bare monoclinic HfO2(-111), one impact of a neutral 50 eV Kr atom, incident along the normal, aimed at a point 0.1 Å from the highest Hf atom, on a line that passes 1.69 Å from O at the top and 0.10 Å from Hf 0.9 Å below the top, slab at 0 K, depths below the host's highest atom, negative above it by r²SCAN molecular dynamics (remark: one trajectory, not a mean) => depth of the projectile at t = 1.2 fs -3.62 Å, depth of the projectile at t = 7.3 fs -2.97 Å, depth of the projectile at t = 13.3 fs -2.32 Å, depth of the projectile at t = 19.4 fs -1.67 Å, depth of the projectile at t = 25.7 fs -1.03 Å, depth of the projectile at t = 33.2 fs -0.50 Å